First-principles data

rev-vdW-DF2//r2SCAN+rVV10 predicts that the reaction O(surface) + 2 HF(g) → 2 F(surface) + H2O(g) on reconstructed, F-bearing fluorinated monoclinic HfO<sub>2</sub>(-111) after substitution of F for O (4.6 O sites per nm², 2 F per site) (simulation cell with a 1.31 nm² cross-section parallel to the surface) (remark: not checked against measurements; a rebuilt layer, which a real surface needn't reach) has a mean differential reaction energy over the range from zero to this coverage of -1.17 eV and a mean ΔE<sub>rxn</sub> from 3.1 nm⁻² up to this coverage of -1.18 eV.
r2SCAN+rVV10 gives the reaction OH(surface) + HCl(g) → Cl(surface) + H2O(g) on β-Si<sub>3</sub>N<sub>4</sub>(0001) with 6.0 OH per nm² and 6.0 NH per nm², after exchanging 0.7 OH per nm² for Cl (simulation cell with a 1.50 nm² cross-section parallel to the surface) (remark: not checked against measurements; the starting surface has a lower form) a mean differential reaction energy over the range from zero to this coverage of 0.31 eV.
RPBE//r2SCAN+rVV10 predicts that the reaction H(surface) + HCl(g) → Cl(surface) + H2(g) on Si0.5Ge0.5(100)-(2×1), with one H on each dimer atom, after replacing 3.3 H per nm² by Cl (1.23 nm² cell) (remark: r2SCAN+rVV10 missed its lab check on metals; one random arrangement of the alloy) has a mean differential reaction energy over the range from zero to this coverage of -0.66 eV and a mean ΔE<sub>rxn</sub> from 1.6 nm⁻² up to this coverage of -0.65 eV.
HSE06//r2SCAN+rVV10 gives the reaction HF(g) → HF(surface, split or whole) on fluorinated monoclinic ZrO<sub>2</sub> (001) surface with 7.5 F in bridging sites per nm², after 7.5 HF per nm² adsorbed (simulation cell with a 1.07 nm² cross-section parallel to the surface) (remark: not checked against measurements; a rebuilt layer, which a real surface needn't reach) a mean differential reaction energy over the range from zero to this coverage of -1.12 eV and a mean ΔE<sub>rxn</sub> from 5.6 nm⁻² up to this coverage of -0.95 eV.
r2SCAN+rVV10 gives the reaction NH2(surface) + 1/2 Cl2(g) → Cl(surface) + 1/2 N2(g) + H2(g) on AlN(10-10), with one NH2 on each top Al and one H on each top N, after replacing 4.3 NH2 per nm² by Cl (simulation cell with a 0.93 nm² cross-section parallel to the surface) (remark: not checked against measurements) a mean differential reaction energy over the range from zero to this coverage of -0.95 eV.
rev-vdW-DF2//r2SCAN+rVV10 predicts that the reaction OH(surface) + HCl(g) → Cl(surface) + H2O(g) on GaN(0001), with OH on three in four of the top Ga atoms and H2O on the rest, after replacing 5.7 OH per nm² by Cl (1.05 nm² cell) (remark: not checked against measurements; a rebuilt layer, which a real surface needn't reach; the polar slab has an unscreened field; the starting surface has a lower form) has a mean differential reaction energy over the range from zero to this coverage of -0.42 eV and a mean ΔE<sub>rxn</sub> from 2.9 nm⁻² up to this coverage of -0.31 eV.
rev-vdW-DF2//r2SCAN+rVV10 predicts that the reaction HF(g) → HF(surface, split or whole) on silanol-terminated alpha-cristobalite SiO<sub>2</sub> (101) surface (4.9 single OH/nm²) after a HF uptake of 1.2 molecules/nm² (simulation cell with a 1.63 nm² cross-section parallel to the surface) (remark: not checked against measurements) has a mean differential reaction energy over the range from zero to this coverage of -0.97 eV and a mean ΔE<sub>rxn</sub> from 0.6 nm⁻² up to this coverage of -0.99 eV.
RPBE//r2SCAN+rVV10 predicts that the reaction O(surface) + F2(g) → 2 F(surface) + 1/2 O2(g) on rearranged form of fluorinated β-Ga2O3(010), with terminal F and bridging F, after replacing 2.2 O per nm² by 2 F each (simulation cell with a 1.37 nm² cross-section parallel to the surface) (remark: not checked against measurements; a rebuilt layer, which a real surface needn't reach) has a mean differential reaction energy over the range from zero to this coverage of -3.71 eV.
RPBE//r2SCAN+rVV10 predicts that the reaction OH(surface) + 1/2 F2(g) → F(surface) + 1/2 O2(g) + 1/2 H2(g) on hydroxylated wurtzite ZnO(0001) bearing 5.6 μ-OH per nm², after F replaced 1.8 OH per nm² (simulation cell with a 1.08 nm² cross-section parallel to the surface) (remark: not checked against measurements; the polar slab has an unscreened field) has a mean differential reaction energy over the range from zero to this coverage of -0.89 eV.
r2SCAN+rVV10 gives the reaction HCl(g) → HCl(surface, split or whole) on anatase TiO<sub>2</sub>(001) bearing 4.7 terminal OH groups per nm², after uptake of 6.2 HCl per nm² (simulation cell with a 1.28 nm² cross-section parallel to the surface) (remark: not checked against measurements) a mean differential reaction energy over the range from zero to this coverage of -0.92 eV and a mean ΔE<sub>rxn</sub> from 4.7 nm⁻² up to this coverage of -0.41 eV.
r2SCAN+rVV10 predicts that the reaction HCl(g) → Cl(surface) + 1/2 H2(g) on Cl-passivated Si(111) slab, one Cl per top Si atom, with 5.2 Cl per square nanometre adsorbed on it (simulation cell with a 1.15 nm² cross-section parallel to the surface) (remark: this method missed its lab check on metals; a rebuilt layer, which a real surface needn't reach) has a mean differential reaction energy over the range from zero to this coverage of -0.19 eV.
RPBE//r2SCAN+rVV10 predicts that the reaction HBr(g) → Br(surface) + 1/2 H2(g) on initially bare Cu(100), after adsorbing 1.0 Br per nm² (1.01 nm² cell) (remark: r2SCAN+rVV10 missed its lab check) has a mean differential reaction energy over the range from zero to this coverage of -1.04 eV.
RPBE//r2SCAN+rVV10 gives the reaction HCl(g) → HCl(surface, split or whole) on originally adsorbate-free Ge(100) with buckled dimer rows in p(2×2) order, with 0.8 HCl nm⁻² added by adsorption (simulation cell with a 1.28 nm² cross-section parallel to the surface) (remark: r2SCAN+rVV10 missed its lab check on metals) a mean differential reaction energy over the range from zero to this coverage of -1.28 eV.
RPBE//r2SCAN+rVV10 gives the reaction H(g) → H(surface) on initially bare CoSi2(111), ending in a Si-Co-Si trilayer, after adsorbing 16.4 H per nm² (1.10 nm² cell) (remark: not checked against measurements) a mean differential reaction energy over the range from zero to this coverage of -2.40 eV.
r2SCAN+rVV10 gives the reaction 1/2 H2(g) → H(surface) on H-covered RuAl(110) at a coverage of 1.0 H atoms/nm², starting from the clean surface (simulation cell with a 1.00 nm² cross-section parallel to the surface) (remark: this method missed its lab check; r2SCAN+rVV10's magnetism here may be an artefact) a mean differential reaction energy over the range from zero to this coverage of -0.77 eV.
r2SCAN+rVV10 predicts that the reaction F(g) → F(surface) on Al(110) slab, initially bare, with F surface coverage of 8.9 atoms per square nanometre (simulation cell with a 0.90 nm² cross-section parallel to the surface) (remark: this method missed its lab check; a rebuilt layer, which a real surface needn't reach) has a mean differential reaction energy over the range from zero to this coverage of -5.65 eV.
rev-vdW-DF2//r2SCAN+rVV10 gives the reaction HCl(g) → Cl(surface) + 1/2 H2(g) on Mo(100) slab, initially bare, with Cl surface coverage of 15.2 atoms per square nanometre (simulation cell with a 0.79 nm² cross-section parallel to the surface) (remark: r2SCAN+rVV10 missed its lab check; a rebuilt layer, which a real surface needn't reach; r2SCAN+rVV10's magnetism here may be an artefact) a mean differential reaction energy over the range from zero to this coverage of -1.30 eV.
RPBE//r2SCAN+rVV10 predicts that the reaction OH(surface) + 1/2 F2(g) → F(surface) + 1/2 O2(g) + 1/2 H2(g) on 4H-SiC(0001) slab with each top Si singly terminated by OH, after one-for-one replacement of OH with F to a coverage of 3.1 F/nm² (simulation cell with a 0.98 nm² cross-section parallel to the surface) (remark: r2SCAN+rVV10 missed its lab check on metals; on the hexagonally stacked one of this polytype's two terraces; the starting surface has a lower form) has a mean differential reaction energy over the range from zero to this coverage of -0.69 eV.
rev-vdW-DF2//r2SCAN+rVV10 predicts that the reaction HF(g) → HF(surface, split or whole) on initially bare α-MoO3(010), after adsorbing 10.8 HF per nm² (1.29 nm² cell) (remark: not checked against measurements; a rebuilt layer, which a real surface needn't reach; the slab may be too thin) has a mean differential reaction energy over the range from zero to this coverage of -0.45 eV and a mean ΔE<sub>rxn</sub> from 7.0 nm⁻² up to this coverage of -0.40 eV.
r2SCAN+rVV10 gives the reaction OH(surface) + 1/2 Cl2(g) → Cl(surface) + 1/2 O2(g) + 1/2 H2(g) on hydroxylated rutile SnO2(110), with 4.7 terminal OH and 4.7 bridging OH per nm², after replacing 2.3 OH per nm² by Cl (simulation cell with a 1.29 nm² cross-section parallel to the surface) (remark: not checked against measurements; sensitive to the slab's thickness) a mean differential reaction energy over the range from zero to this coverage of 1.17 eV.
RPBE//r2SCAN+rVV10 predicts that the reaction HI(g) → I(surface) + 1/2 H2(g) on Ir(111) slab, initially bare, with I surface coverage of 1.3 atoms per square nanometre (simulation cell with a 0.76 nm² cross-section parallel to the surface) (remark: r2SCAN+rVV10 missed its lab check) has a mean differential reaction energy over the range from zero to this coverage of -1.30 eV.
r2SCAN+rVV10 predicts that the reaction O(surface) + 2 HCl(g) → 2 Cl(surface) + H2O(g) on initially bare amorphous InGaZnO4, after replacing 3.4 O per nm² by 2 Cl each (1.16 nm² cell) (remark: not checked against measurements; a rebuilt layer, which a real surface needn't reach; one patch of a glass that a learned potential made) has a mean differential reaction energy over the range from zero to this coverage of -2.57 eV and a mean ΔE<sub>rxn</sub> from 1.7 nm⁻² up to this coverage of -2.28 eV.
r2SCAN+rVV10 predicts that the reaction H(g) → H(surface) on H/ML-MoS<sub>2</sub> at 8.6 H per nm² (simulation cell with a 1.40 nm² cross-section parallel to the surface) (remark: not checked against measurements; a rebuilt layer, which a real surface needn't reach) has a mean differential reaction energy over the range from zero to this coverage of -1.44 eV.
rev-vdW-DF2//r2SCAN+rVV10 predicts that the reaction NH3(g) → N(surface) + 3/2 H2(g) on Ru(0001) slab, initially bare, with N surface coverage of 1.3 atoms per square nanometre (simulation cell with a 0.76 nm² cross-section parallel to the surface) (remark: r2SCAN+rVV10 missed its lab check) has a mean differential reaction energy over the range from zero to this coverage of -0.42 eV.
r2SCAN+rVV10 predicts that the reaction F(g) → F(surface) on initially bare NiSi(010), in the setting Pnma, whose b is the shortest axis, after adsorbing 0.9 F per nm² (1.13 nm² cell) (remark: not checked against measurements; a rebuilt layer, which a real surface needn't reach; the starting surface has a lower form) has a mean differential reaction energy over the range from zero to this coverage of -5.57 eV.
rev-vdW-DF2//r2SCAN+rVV10 gives the reaction H(g) → H(surface) on Ni(100) slab, initially bare, with H surface coverage of 8.3 atoms per square nanometre (simulation cell with a 0.96 nm² cross-section parallel to the surface) (remark: r2SCAN+rVV10 missed its lab check; its electronic state is in doubt) a mean differential reaction energy over the range from zero to this coverage of -2.95 eV.
r2SCAN+rVV10 gives the reaction O(surface) + 2 HF(g) → 2 F(surface) + H2O(g) on Al<sub>2</sub>O<sub>3</sub> (amorphous, initially bare) after 2-for-1 substitution of F for O at 9.9 O sites per square nanometer (simulation cell with a 1.11 nm² cross-section parallel to the surface) (remark: not checked against measurements; a rebuilt layer, which a real surface needn't reach; one patch of a glass that a learned potential made; the slab may be too thin) a mean differential reaction energy over the range from zero to this coverage of -1.89 eV and a mean ΔE<sub>rxn</sub> from 7.2 nm⁻² up to this coverage of -1.52 eV.
r2SCAN+rVV10 gives the reaction Br(g) → Br(surface) on Au(100) slab, initially bare, with Br surface coverage of 8.9 atoms per square nanometre (simulation cell with a 1.34 nm² cross-section parallel to the surface) (remark: this method missed its lab check; a rebuilt layer, which a real surface needn't reach) a mean differential reaction energy over the range from zero to this coverage of -2.28 eV.
rev-vdW-DF2//r2SCAN+rVV10 predicts that the reaction OH(surface) + 1/2 Cl2(g) → Cl(surface) + 1/2 O2(g) + 1/2 H2(g) on hydroxylated bixbyite In<sub>2</sub>O<sub>3</sub>(111), with 3.4 bridging OH per nm², after replacing 2.3 OH per nm² by Cl (simulation cell with a 1.78 nm² cross-section parallel to the surface) (remark: not checked against measurements) has a mean differential reaction energy over the range from zero to this coverage of 0.74 eV.
rev-vdW-DF2//r2SCAN+rVV10 predicts that the reaction H2O(g) → O(surface) + H2(g) on O-covered TiN(100) at a coverage of 2.8 O atoms/nm², starting from the clean surface (simulation cell with a 0.71 nm² cross-section parallel to the surface) (remark: not checked against measurements; a rebuilt layer, which a real surface needn't reach) has a mean differential reaction energy over the range from zero to this coverage of -0.47 eV.
r2SCAN+rVV10 predicts that the reaction 1/2 Cl2(g) → Cl(surface) on initially bare Pd(110), after adsorbing 9.3 Cl per nm² (0.86 nm² cell) (remark: this method missed its lab check; a rebuilt layer, which a real surface needn't reach; its electronic state is in doubt; r2SCAN+rVV10's magnetism here may be an artefact) has a mean differential reaction energy over the range from zero to this coverage of -1.74 eV and a mean ΔE<sub>rxn</sub> from 7.0 nm⁻² up to this coverage of -0.96 eV.